{"compound": "outward hopping of atomic H at the Ru(10-11) facet", "system": "the most weakly bound atom of an adsorbed layer of 10.6 H atoms/nm² (7 per cell), with the others left on the surface, from its most stable site 2.15 to 4.3 Å deep to that up to 2.15 Å deep", "method": "r²SCAN+rVV10 on rescaled rev-vdW-DF2 geometries", "remark": "not checked against measurements", "overall activation barrier Ea (not ZPE-corrected) [eV]": 0.85}
{"compound": "hydroxylated monoclinic HfO2(-111), with 2.3 terminal OH and 2.3 bridging OH per nm²", "system": "reaction O-H* + Ru(EtCp)2 → O-Ru(EtCp)* + EtCpH (first ligand exchange), 1.31 nm² cell", "method": "HSE06-D3(BJ)//r²SCAN+rVV10", "remark": "r2SCAN+rVV10 missed its lab check on barriers; the path ends above the lowest product, and the step's own rise may be far lower; the reference surface relaxed to a lower form", "overall kinetic barrier for reaction and desorption (largest cumulative climb between any state and a later one) [eV]": 3.18}